Calculated properties

We ran r²SCAN+rVV10 on tetragonal (P42/nmc) ZrO2 with La on 6.25% of the cation sites and compensating vacancies on 1.56% of the O sites (clamped to the polar phase's (111) plane at 0% biaxial strain, in its own lowest orientation, one quasi-random Zr30La2O63 cell) and found that its effective coordination number of La is 7.2, its mean bond length of La is 2.420 Å, its effective coordination number of Zr is 6.5, its mean bond length of Zr is 2.151 Å, its effective coordination number of O is 3.3 and its mean bond length of O is 2.159 Å.